First-principles data

A neutral Co vacancy (next to 8 Co and 4 Pd) in PdCo3 in P4/mmm, no. 123 (periodic cell with 32 atoms) was studied in BEEF-vdW, where its density of states within about 0.4 eV of the Fermi level equals 1.147 states/eV per atom, its spin polarisation near the Fermi level equals -72.62 %, its net spin moment of the cell equals 42.37 μB and its largest spin moment on one atom equals 1.837 μB.
Within LDA, Cl on the O site in GaCd2AgO4 in I-42m, no. 121 (1/16 substitution) is found to have a density of states within about 0.4 eV of the Fermi level of 0.053 states/eV per atom.
Within PBEsol, neutral Y on the In site in In3Pd2Y3 in P31m, no. 157 (periodic cell with 24 atoms) is found to have a density of states within about 0.4 eV of the Fermi level of 0.598 states/eV per atom.
Within PBEsol, a neutral Mo vacancy (site 2 of 3) in AgMo7 in P4/mmm, no. 123 (periodic cell with 32 atoms) is found to have a density of states within about 0.4 eV of the Fermi level of 0.880 states/eV per atom.
Within HSE12s, a neutral Ir vacancy (site 1 of 3) in Ir4MgSr2Ge3 in P-4m2, no. 115 (periodic cell with 30 atoms) is found to have a density of states within about 0.4 eV of the Fermi level of 0.358 states/eV per atom.
Within WC, Ga substituting for Al (site 1 of 3) in MgLa2Zn3Al4 in C222 (1 in 12) is found to have a density of states within about 0.4 eV of the Fermi level of 0.340 states/eV per atom.
Within PBEsol, neutral Ge on the Ti site in RuTiGe in Pnma, no. 62 (periodic cell with 24 atoms) is found to have a density of states within about 0.4 eV of the Fermi level of 0.538 states/eV per atom.
Li substituting for Mg in MgPt2Ga in I4/mmm (1 in 8) was studied in HSE06, where its density of states within about 0.4 eV of the Fermi level equals 0.181 states/eV per atom.
W on the Si site in pentaniobium trisilicide in P63/mcm, no. 193 (dopant: W, 5.56%) was studied in r²SCAN-L, where its density of states within about 0.4 eV of the Fermi level equals 0.638 states/eV per atom.
Within r2SCAN, Ru on the Rh site (11-fold site) in Rh6ScP4 in P-6, no. 174 (1/18 substitution) is found to have a density of states within about 0.4 eV of the Fermi level of 0.447 states/eV per atom.
Al3GaCo3 in R-3m, no. 166 was studied in HISS, where its density of states within about 0.4 eV of the Fermi level equals 0.285 states/eV per atom, its spin polarisation near the Fermi level equals -2.05 % and its largest spin moment on one atom equals 0.993 μB.
Within HSE03, Ta3Nb2Fe in Cmmm is found to have a density of states within about 0.4 eV of the Fermi level of 1.001 states/eV per atom, a spin polarisation near the Fermi level of 1.28 % and a largest spin moment on one atom of 2.829 μB.
Within HSE06, Zn on the In site in InAg2Mg2 in P4/mbm, no. 127 (1/6 substitution) (remark: doubtful) is found to have a density of states within about 0.4 eV of the Fermi level of 0.227 states/eV per atom.
I on the Te site in indium monotelluride in Fm-3m, no. 225 (1/16 substitution) was studied in SOGGA, where its density of states within about 0.4 eV of the Fermi level equals 0.440 states/eV per atom.
Bi on the Ta site in 3R-tantalum diselenide (dopant: Bi, 6.25%) was studied in MS-PBEl, where its density of states within about 0.4 eV of the Fermi level equals 0.517 states/eV per atom.
Cu7Pt5 in C2/m, no. 12 was studied in HSE06, where its density of states within about 0.4 eV of the Fermi level equals 0.352 states/eV per atom.
Within PBEsol, CuPt6Sb in Fm-3m, no. 225 is found to have a density of states within about 0.4 eV of the Fermi level of 0.747 states/eV per atom.
Zn on the Ni site in Ni4Si in I4/m, no. 87 (dopant: Zn, 25%) was studied in r2SCAN, where its density of states within about 0.4 eV of the Fermi level equals 0.476 states/eV per atom.
Within r2SCAN, BiSc3C in R-3m, no. 166 is found to have a density of states within about 0.4 eV of the Fermi level of 0.654 states/eV per atom.
A neutral Sn vacancy in SnGePbSi5 in Cm, no. 8 (periodic cell with 32 atoms) was studied in r2SCAN, where its density of states within about 0.4 eV of the Fermi level equals 0.232 states/eV per atom.
Within optB86b-vdW, SrRh5P2 in Immm is found to have a density of states within about 0.4 eV of the Fermi level of 0.604 states/eV per atom.
Fe on the Ni site (next to 3 Ge and 3 Si) in Ni4Pt4Ge5Si3 in Cm, no. 8 (1/8 substitution) was studied in HSE12s, where its density of states within about 0.4 eV of the Fermi level equals 0.220 states/eV per atom.
NbVW2 in F-43m was studied in PBEsol, where its density of states within about 0.4 eV of the Fermi level equals 0.830 states/eV per atom.
Within HSE06, P on the C site (next to 3 Ge and 1 Si) in Ge3SiC in Cm, no. 8 (1/6 substitution) is found to have a density of states within about 0.4 eV of the Fermi level of 0.093 states/eV per atom.